{"compound": "CaAl₂Si₂(112̄0)", "space_group": "P3̄m1", "system": "6.2 Å film", "method": "PBEsol", "DOS within ~0.2 eV of E_F [states/eV per atom]": 0.282}
{"compound": "PdNiGeSi", "system": "thin (100)-oriented layer, about 8 Å thick (on the ordered crystal's own axes), with Zr for the outermost Ge", "method": "PBE", "DOS within ~0.2 eV of E_F [states/eV per atom]": 0.308}